With DFT-LDA, we obtain for anatase TiO₂ co-doped with 1 Al and 1 V on Ti sites per 16 formula units (lowest arrangement found, stress-free, space group P1, the ideal anatase cell's axes a ≤ b) (remark: the same calculation in PBEsol on the r2SCAN+rVV10 structure missed its lab check) an optical permittivity along a of 6.83, an optical permittivity along b of 6.74 and an optical permittivity along c of 6.29.
Calculations on interstitial O solute at an asymmetric Σ23 40.5° grain boundary in bcc Mo with (5 1̄4 3)/(5̄ 1̄3 6) boundary planes (site ranked 8 of 86 from the most stable by a learned potential, 0.66 solute atoms per nm²) with r2SCAN meta-GGA yield a shortest O-Mo distance of 1.99 Å, a Bader charge of the O solute of -1.24 e and a Voronoi volume of the O solute of 12.2 Å³.
Calculations on an adlayer of tmeda on Si-terminated NiSi2(111) (1.54 nm² cell, tmeda: tetramethylethylenediamine) with optB88-vdW//rev-vdW-DF2 (remark: not checked against measurements) yield a mean adsorption energy per adsorbate (negative if bound) (0.7 per nm²) of -1.64 eV, a mean adsorption energy per adsorbate (negative if bound) (1.3 per nm²) of -1.52 eV and a mean adsorption energy per adsorbate (negative if bound) (2.6 per nm²) of -1.40 eV.
Calculations on N-substituted o-HfO₂ (Pca2₁, polar) with N on 3.12% of anion sites and compensating vacancies on 1.56% of O sites ((111) film at -2% biaxial strain, Hf32O61N2 cell, single domain, axis 1 the long one and 3 along the polarization as counted from fluorite) with r2SCAN meta-GGA (remark: not checked against measurements) yield a piezoelectric constant e33 of -1.22 C/m², a piezoelectric constant e31 of -1.18 C/m², a piezoelectric constant e32 of -1.34 C/m², a piezoelectric constant e15 of -0.11 C/m² and a piezoelectric constant e24 of 0.68 C/m².
Calculations on an O atom (bonded to 2 Ga and 1 Zn; 3.66 Å from the defect) at an O vacancy (charge +2; the missing O was bonded to 1 In, 1 Ga and 2 Zn; nearest metals Zn at 1.7 Å, Zn at 2.1 Å, Ga at 2.3 Å, In at 2.7 Å and Zn at 3.1 Å) in amorphous In-Ga-Zn oxide (In:Ga:Zn = 1:1:4) with r2SCAN meta-GGA (remark: not checked against measurements; a learned potential made the glass; without the cell's charged background, about 0.2 eV higher per unit of positive charge; with the core hole its sign may differ) yield an initial-state O 1s binding-energy shift (relative to its element's mean in the defect-free film) of 0.01 eV and an initial-state O 1s binding-energy shift (relative to the same atom without the defect) of 0.20 eV.
With PBE0-D3(BJ)//ωB97X-D3(BJ), we obtain for the gas-phase protolysis SiHCl3 + HN(CH3)2 → SiHCl2N(CH3)2 + HCl a reaction enthalpy at 298 K of 16.5 kJ/mol.
Calculations on the etch step (*Si)GeH2Cl + HF(g) + H2O(g) → *SiH + GeH2ClF(g) + H2O(g) (HF breaking the last Ge-Si back bond, with H2O as the proton's relay) on Si(111) capped by a monolayer of H, one on each topmost Si (1.15 nm² cell) with r2SCAN+rVV10 yield a Ge-F distance at the transition state (a bond that the reaction forms) of 1.82 Å, a O-H distance at the transition state (a bond that the reaction forms) of 1.05 Å, a Si-H distance at the transition state (a bond that the reaction forms) of 2.82 Å, a F-H distance at the transition state (a bond that the reaction breaks) of 1.38 Å, a O-H distance at the transition state (a bond that the reaction breaks) of 0.99 Å and a Ge-Si distance at the transition state (a bond that the reaction breaks) of 3.31 Å.
With PBE0-D3(BJ)//ωB97X-D3(BJ), we obtain for the gas-phase dissociation LaMe3 → LaMe2 + CH3 (remark: not checked against measurements) a bond dissociation energy at 0 K of 2.64 eV.
Calculations on the (Si_{Hf} + Oᵢ) complex in monoclinic HfO₂ (charge +1, spin 1/2, about C1 symmetry, nucleus: O with 1 O at 1.32 Å and 2 Hf at 2.20 to 2.53 Å, 1.32 Å from the atom with the most spin) with HSE06 hybrid DFT yield a principal ¹⁷O hyperfine value (smallest in size) of 30.4 MHz, a principal ¹⁷O hyperfine value (middle in size) of 35.1 MHz, a principal ¹⁷O hyperfine value (largest in size) of -151 MHz and a core-polarization part of the isotropic ¹⁷O hyperfine coupling of 49.0 MHz.
Calculations on the gas-phase reaction HfCl3(NHMe) → HfHCl3 + HN=CH2 with ωB97M-V//PBE0-D3(BJ) (remark: not checked against measurements) yield a reaction enthalpy at 298 K of 233.1 kJ/mol, a Gibbs energy of reaction at 298 K and 1 bar of 188 kJ/mol, a Gibbs energy of reaction at 500 K and 1 bar of 156 kJ/mol and a Gibbs energy of reaction at 700 K and 1 bar of 124 kJ/mol.
With PBE0-D3(BJ), we obtain for the gas-phase reaction Hf(iPr)Cl3 → HfHCl3 + propene (remark: not checked against measurements) a reaction enthalpy at 298 K of 134.8 kJ/mol and a reaction entropy at 298 K and 1 bar of 159 J/(mol K).
With r2SCAN+rVV10, we obtain for the reaction N(surface) + 3 HCl(g) → 3 Cl(surface) + NH3(g) on initially bare AlN(10-10), after replacing 4.3 N per nm² by 3 Cl each (0.93 nm² cell) (remark: not checked against measurements; a rebuilt layer, which a real surface needn't reach) a mean reaction energy (from zero up to this coverage) of -3.75 eV and a mean reaction energy (from 3.2 per nm² up to this coverage) of -1.95 eV.
With ωB97M-V/SMD//B3LYP-D4, we obtain for the aqueous cleavage of the Si-O bond of Si(CH2Cl)(OH)2-OSiH3 (a cluster model of a low-k film or a silane's monolayer) by HF with H3O⁺ (3 further explicit waters, etchant at 1 mol/L, its parts already together, associative path) (remark: this method missed its lab check) an electronic energy of the reactant complex relative to the separated reactants of -42.1 kJ/mol, an electronic energy of the first transition state relative to the separated reactants (Si-F forms and 3 H transfers) of -7.5 kJ/mol, an electronic energy of the first intermediate relative to the separated reactants (adduct) of -55.3 kJ/mol, an electronic energy of the second transition state relative to the separated reactants (H transfer) of -19.3 kJ/mol, an electronic energy of the second intermediate relative to the separated reactants (adduct) of -24.1 kJ/mol and an electronic energy of the third transition state relative to the separated reactants (H transfer) of -21.4 kJ/mol.
Calculations on a parallel bilayer of PtSe2 on HfSe2 in AbC CaB stacking (sites lettered from the bottom, anions in capitals, strained to a common lattice) with DFT-LDA (remark: not checked against measurements) yield an energy relative to AbC AbC stacking of 106.78 meV per unit cell, an interlayer spacing between the facing atomic planes of 3.556 Å and an electrostatic potential step (vacuum above minus below) of 126.8 mV.
With HSE06 on r2SCAN geometries, we obtain for 1/2[11̄0](111) slip in AlAs (F4̄3m) (in the shuffle set, with 10×10²⁰ free electrons per cm³) (remark: not checked against measurements) a unstable stacking fault energy (also relaxed sideways) of 932 mJ/m².
Calculations on the reaction O-H* + MoCl5 → O-MoCl4* + HCl at a full inhibitor layer of pyrrole (bound by pyrrole + OH* → C4H4N* + H2O; 2.7 per nm²), less one molecule per cell, on amorphous Al₂O₃ with 7.2 OH per 100 Å² of surface (1.11 nm² cell) with rev-vdW-DF2//r2SCAN+rVV10 (remark: not checked against measurements; one patch of a glass that a learned potential made; the slab has a lower form) yield a reaction energy (from the separated reactants to the adsorbed products) of -1.26 eV.
Calculations on aqueous Si–N cleavage of the Si(NH₂)₂(OH)-NHSiH₃ cluster model of SiN_x with water as the reactant and H₃PO₄ as the promoter (3 further explicit waters, etchant at 1 mol/L, associative path) with PBE0-D3(BJ)/SMD//B3LYP-D4 (remark: this method missed its lab check; in ωB97M-V/SMD it lies below a neighboring minimum, so is no barrier from that side) yield a Gibbs energy of the sixth transition state relative to the separated reactants (H transfer, 25 °C) of -29.8 kJ/mol and a Gibbs energy of the seventh transition state relative to the separated reactants (H transfer, 25 °C) of -29.7 kJ/mol.
Calculations on the reaction Pt(CH3)(CO)2* → Pt(CO)2* + CH3* on Si-terminated PtSi(011) (axes b < a < c) with rev-vdW-DF2 (remark: this method missed its lab check) yield an activation barrier from the adsorbed reactant of 0.11 eV.
With r2SCAN meta-GGA, we obtain for an In atom (bonded to 6 O; 3.61 Å from the defect) at an O vacancy (charge 0; the missing O was bonded to 1 In, 1 Ga and 2 Zn; nearest metals Zn at 1.6 Å, In at 1.9 Å, Zn at 2.3 Å, Ga at 2.5 Å and Zn at 3.2 Å) in a-InGaZnO (In:Ga:Zn = 1:1:2) (remark: such values missed their lab check, which had only other elements; a learned potential made the glass; it may ionize in a larger cell; includes a lasting rearrangement of the glass) a quadrupole coupling C_Q of ¹¹⁵In of 167 MHz and a field-gradient asymmetry η of 0.87.
With r2SCAN+rVV10, we obtain for Sr-doped m-HfO₂ (P21/c), 3.12 cat% Sr, with 1.56% compensating O vacancies (clamped to the polar phase's (111) plane at +3% biaxial strain, in its own lowest orientation, one quasi-random Hf31SrO63 cell) a volume per cation site of 33.86 Å³ and a mean in-plane stress (positive if tensile) of 0.5 GPa.
Calculations on atomic S on hydroxylated monoclinic ZrO₂(1̄11) bearing 4.5 bridging OH per square nanometre (coverage 0.75 per nm²) with r2SCAN+rVV10 yield a net Bader charge on the adsorbate of -0.16 e, a vacuum level shift on adsorption of 0.08 eV and a magnitude of the adsorbate's Hirshfeld spin moment of 0.00 μB.
With optB88-vdW//rev-vdW-DF2, we obtain for the reaction cyclo[C(CCH)CHCHCHCH]* → cyclo[C(CCH)CCHCHCH]* + H* on Al/Ir-terminated IrAl(110) (remark: not checked against measurements) a reaction energy (each species adsorbed separately) of -0.07 eV.
Calculations on the Cu vacancy on Al/Cu-terminated D513 Cu2Al3(10-10) (ideal cut, lowest-energy termination) with RPBE (remark: the same calculation in r2SCAN missed its lab check on pure metals' adatoms; its lowest form is Cu vacancy plus Al on Cu's site plus Cu on Al's site; this ideal face wouldn't be stable in equilibrium) yield a migration barrier (along [010]) of 1.22 eV, a migration barrier counted from the lowest metastable state on its path (along [010]) of 1.19 eV, a migration barrier (across [010]) of 0.80 eV and a migration barrier counted from the lowest metastable state on its path (across [010]) of 0.77 eV.
With PBEsol + Landauer transport, we obtain for the hcp Ru(0001) / about 10 Å of melt-quenched Ta / hcp Ru(0001) junction (the lowest in energy of 3 small samples, listed from the bottom up, close-packed rows parallel) (remark: the same calculation in r2SCAN missed its lab check on sharp joins of pure metals; a learned potential made the glass) a specific resistance of 2.06 fΩ m², a mean electron reflection probability of 77.6 % and a Landauer conductance per area of 0.3774 ×10¹⁵ S/m².